First-principles data

Ba2NNbO3 (space group Pnma) was studied in DFT-r2SCAN, where its ΔHf equals -2.58 eV per atom.

Within r2SCANh, wurtzite-derived Mg2N3Sb is found to have a ΔHf of -0.53 eV per atom.

Within r2SCAN+rVV10, AlSSi (space group R-3m) is found to have a ΔHf of -0.68 eV per atom.

FeIrMn2P2 (space group Pmc21) was studied in DFT-r2SCAN, where its ΔHf equals -0.56 eV per atom.

Within DFT-r2SCAN, NiO4V (space group C2/m) is found to have a ΔHf of -1.86 eV per atom.

Ba3O8Ti3 (space group P-1) was studied in r2SCAN+U, where its ΔHf equals -3.24 eV per atom.

Within DFT-r2SCAN, Sr5Ag2O8 (space group I4/mmm) is found to have a ΔHf of -2.12 eV per atom.

ordered In0.75Al0.25As (space group P-43m) was studied in r2SCAN+rVV10, where its ΔHf equals -0.16 eV per atom.

FeIO6Rb (space group P312) was studied in r2SCAN+U, where its ΔHf equals -1.03 eV per atom.

Br6CrTi (space group P-31c) was studied in r2SCAN+U+rVV10, where its ΔHf equals -1.21 eV per atom.

Mg2Ta2O7 (space group P21/c) was studied in DFT-r2SCAN, where its ΔHf equals -3.06 eV per atom.

V5Cr4Ru (space group P4/mmm) (no spin) was studied in DFT-r2SCAN, where its ΔHf equals -0.08 eV per atom.

Hf7O16Si (space group P1) was studied in DFT-HSE06, where its ΔHf equals -3.46 eV per atom.

Within DFT-r2SCAN, GaAl(PO4)2 (space group P3121) is found to have a ΔHf of -2.59 eV per atom.

BaHfO8P2 (space group P-3m1) was studied in DFT-r2SCAN, where its ΔHf equals -3.10 eV per atom.

Within DFT-r2SCAN, NiTc (space group I41/amd) is found to have a ΔHf of 0.01 eV per atom.

Within DFT-r2SCAN, BaSF (space group Cmce) is found to have a ΔHf of -2.92 eV per atom.

BCo2Ta (space group Pnma) was studied in DFT-r2SCAN, where its ΔHf equals -0.39 eV per atom.

Within DFT-r2SCAN, Ga2Sc3Zn (space group P-3m1) is found to have a ΔHf of -0.59 eV per atom.

Cu2FeNa3O6 (space group C2/m) was studied in r2SCAN+U, where its ΔHf equals -1.39 eV per atom.

Pt3Ta (space group Pm-3m) (nonmagnetic calculation) was studied in DFT-r2SCAN, where its ΔHf equals -0.57 eV per atom.

Li3PaS4 (space group P2/c) was studied in DFT-r2SCAN, where its ΔHf equals -1.70 eV per atom.

InGa7O12 (space group P-1) was studied in r2SCANh, where its ΔHf equals -2.07 eV per atom.

CN7Ti8 (space group Fm-3m) was studied in DFT-r2SCAN, where its ΔHf equals -1.84 eV per atom.

In2Ge2O7 (space group Fd-3m) was studied in DFT-r2SCAN, where its ΔHf equals -1.84 eV per atom.

MnFeP2 (space group P21/m) was studied in DFT-r2SCAN, where its ΔHf equals -0.49 eV per atom.

double perovskite CdO6Sr2Te was studied in DFT-r2SCAN, where its ΔHf equals -2.19 eV per atom.

Within DFT-r2SCAN, CuAl8 (space group I4/mmm) is found to have a ΔHf of -0.02 eV per atom.

Ti3Mo2Si3 (space group Amm2) was studied in DFT-r2SCAN, where its ΔHf equals -0.62 eV per atom.

cubic BiLi3 was studied in DFT-r2SCAN, where its ΔHf equals -0.62 eV per atom. In experiments on it, the formation enthalpy is -232.3 kJ/mol.

Ba3Ca2N6Si2 (space group C2/c) was studied in DFT-r2SCAN, where its ΔHf equals -1.23 eV per atom.

Within DFT-r2SCAN, Al2CaLi2Si2 (space group R-3m) is found to have a ΔHf of -0.35 eV per atom.